Calculated properties

At the DFT (r2SCAN) level, Ba2 H3 I1 (P-3m1, no. 164) shows a D_calc of 4.71 g/cc, an E_compound − E_competing phases of -13 meV per atom and an atomization energy per atom of 3.11 eV/atom.
At the DFT (r2SCAN) level, Mo1 N2 Zr1 (P6_3/mmc, no. 194) shows a D_calc of 8.19 g/cc, an E_compound − E_competing phases of 343 meV per atom, an atomization energy per atom of 6.16 eV/atom and a density of states at the Fermi level of 0.26 per eV per atom.
At the the study of a defect (r2SCAN, against HSE06's band edges) level, Pd on Ag's site in Ag3SbS4 (Pmn21) shows a defect formation energy E_f (EF at midgap, most favorable chemical potentials) of 1.40 eV.
According to DFT (r2SCAN), Mn3 N4 (Pnma, no. 62) has a compression modulus of 196 GPa.